First-principles data

Measurements on TiNi (austenite, Pm-3m) find a density of 6.45 g/cm³. When B33 titanium nickelide in No. 63 is calculated with r²SCAN, the density is 6.54 g/cm³, the energy above competing phases is -34 meV/atom, the cohesive energy is 5.07 eV/atom and the states at Fermi level is 0.38 per eV per atom. We ran r²SCAN on Cs<sub>3</sub>H<sub>6</sub>In in No. 87 and found that its density is 4.06 g/cm³, its energy above competing phases is 18 meV/atom and its cohesive energy is 2.04 eV/atom. We ran r²SCAN on Ga<sub>2</sub>InLa<sub>2</sub> in No. 47 and found that its density is 6.56 g/cm³, its energy above competing phases is 26 meV/atom, its cohesive energy is 3.91 eV/atom and its states at Fermi level is 0.65 per eV per atom. When CCl<sub>2</sub>Cr<sub>2</sub> in No. 164 is calculated with r²SCAN+rVV10, the density is 4.24 g/cm³, the energy above competing phases is 4 meV/atom and the cohesive energy is 4.44 eV/atom. We ran GGA-PBE on As<sub>3</sub>CsFe<sub>2</sub>Zn<sub>2</sub> in No. 99 and found that its density is 5.68 g/cm³, its energy above competing phases is 70 meV/atom, its cohesive energy is 2.92 eV/atom and its states at Fermi level is 0.20 per eV per atom. We ran r²SCAN on As<sub>2</sub>Mn<sub>4</sub>Se in No. 63 and found that its density is 4.76 g/cm³ and its cohesive energy is 3.59 eV/atom. As measured, P2O4 (phase not stated) has a density of 2.54 g/cm³ (molecular formula P4O8). We ran r²SCAN+D4 on P<sub>4</sub>O<sub>8</sub> (tetraphosphorus octaoxide) in No. 15 and found that its density is 2.60 g/cm³ and its energy above competing phases is 75 meV/atom. We ran r²SCAN+rVV10 on C<sub>2</sub>O<sub>6</sub>RbV in No. 166 and found that its density is 3.46 g/cm³, its energy above competing phases is 10 meV/atom and its cohesive energy is 5.77 eV/atom. We ran r²SCAN+U on Ni5MnO8 in C2/m and found that its density is 5.68 g/cm³ and its energy above competing phases is 38 meV/atom. We ran r²SCAN on Cu<sub>2</sub>GdLiSb<sub>2</sub> in No. 164 and found that its density is 7.49 g/cm³, its energy above competing phases is 14 meV/atom, its cohesive energy is 3.70 eV/atom and its states at Fermi level is 0.07 per eV per atom. We ran r²SCAN on cubic sodium tetraselenoantimonate in No. 217 and found that its density is 3.99 g/cm³, its energy above competing phases is -5 meV/atom and its cohesive energy is 2.87 eV/atom. We ran r²SCAN on Sr<sub>2</sub>GaTaO<sub>6</sub> (strontium gallium tantalate) in No. 87 and found that its density is 7.07 g/cm³, its energy above competing phases is -35 meV/atom and its cohesive energy is 6.19 eV/atom. We ran r²SCAN on InNaPt<sub>6</sub>Zn<sub>4</sub> in No. 139 and found that its density is 14.46 g/cm³, its cohesive energy is 4.19 eV/atom and its states at Fermi level is 0.223 per eV per atom. When B<sub>2</sub>Co<sub>3</sub>Gd in No. 191 is calculated with GGA-PBE, the density is 8.97 g/cm³, the energy above competing phases is -9 meV/atom, the cohesive energy is 5.67 eV/atom and the states at Fermi level is 0.57 per eV per atom. We ran GGA-PBE on ErAgGe in P-62m and found that its density is 9.41 g/cm³, its energy above competing phases is -80 meV/atom and its states at Fermi level is 0.13 per eV per atom. When Li<sub>2</sub>BeH<sub>4</sub> (lithium tetrahydridoberyllate) in No. 122 is calculated with GGA-PBE, the density is 0.74 g/cm³ and the cohesive energy is 2.58 eV/atom. When Ca3Au2In in P4/mmm is calculated with r²SCAN, the density is 6.95 g/cm³, the energy above competing phases is 28 meV/atom, the cohesive energy is 3.31 eV/atom and the states at Fermi level is 0.53 per eV per atom. When LiLuIn in P-62m is calculated with r²SCAN, the density is 7.29 g/cm³, the energy above competing phases is 14 meV/atom, the cohesive energy is 3.15 eV/atom and the states at Fermi level is 0.69 per eV per atom. When ZnF2 (tetragonal, P42/mnm) is measured, the density is 4.9 g/cm³. When rutile zinc(II) fluoride (nonmagnetic calculation) is calculated with r²SCAN+U, the density is 4.96 g/cm³. We ran r²SCAN+rVV10 on Sr2Y2As3Cl in R-3m and found that its density is 4.69 g/cm³, its energy above competing phases is 34 meV/atom and its cohesive energy is 4.77 eV/atom. When GeIrSc in No. 62 is calculated with r²SCAN, the density is 10.30 g/cm³, the energy above competing phases is -68 meV/atom, the cohesive energy is 6.05 eV/atom and the states at Fermi level is 0.24 per eV per atom. When Cl<sub>6</sub>CoY in No. 146 is calculated with r²SCAN+rVV10, the density is 3.07 g/cm³ and the cohesive energy is 3.92 eV/atom. When H<sub>3</sub>KNi in No. 194 is calculated with r²SCAN+rVV10, the density is 2.73 g/cm³, the energy above competing phases is 6 meV/atom, the cohesive energy is 2.82 eV/atom and the states at Fermi level is 0.16 per eV per atom. When BBrO in No. 76 is calculated with r²SCAN, the density is 2.53 g/cm³, the energy above competing phases is 77 meV/atom and the cohesive energy is 5.05 eV/atom. When LaRhNH in Pmmm is calculated with r²SCAN, the density is 7.83 g/cm³, the cohesive energy is 4.95 eV/atom and the states at Fermi level is 0.544 per eV per atom. We ran r²SCAN+U on BaCo<sub>2</sub>O<sub>4</sub> in No. 12 and found that its density is 4.94 g/cm³. When Pd<sub>3</sub>Sb<sub>2</sub>Sn<sub>7</sub> in No. 164 is calculated with GGA-PBE, the density is 7.63 g/cm³, the energy above competing phases is 24 meV/atom, the cohesive energy is 3.49 eV/atom and the states at Fermi level is 0.46 per eV per atom. When Al<sub>2</sub>Li<sub>2</sub>MgTe<sub>5</sub> in No. 21 (nonmagnetic calculation) is calculated with r²SCAN, the density is 3.94 g/cm³ and the cohesive energy is 3.23 eV/atom. We ran GGA-PBE on BNiTa in No. 63 and found that its density is 12.38 g/cm³, its energy above competing phases is -12 meV/atom, its cohesive energy is 7.01 eV/atom and its states at Fermi level is 0.37 per eV per atom. We ran r²SCAN on NaGaH<sub>4</sub> (sodium tetrahydridogallate) in No. 180 and found that its density is 1.78 g/cm³ and its cohesive energy is 2.37 eV/atom. When Mn<sub>2</sub>P<sub>2</sub>Ru in No. 115 is calculated with r²SCAN, the density is 6.77 g/cm³, the cohesive energy is 4.44 eV/atom and the states at Fermi level is 0.364 per eV per atom. We ran r²SCAN on CoPd<sub>8</sub> in No. 139 and found that its density is 11.48 g/cm³, its energy above competing phases is -12 meV/atom, its cohesive energy is 4.19 eV/atom and its states at Fermi level is 0.97 per eV per atom.